| Formula | System | Functional | Cell angle beta [degrees] | V/N<sub>cation</sub> [Å3] |
|---|---|---|---|---|
| Sc-doped monoclinic Hf<sub>0.75</sub>Zr<sub>0.25</sub>O<sub>2</sub> (P21/c) with Sc on 12.5% of cation sites and charge-compensating vacancies on 3.12% of O sites | stress-free, one quasi-random Hf21Zr7Sc4O62 cell | r2SCAN+rVV10 | 99.4 | 34.45 |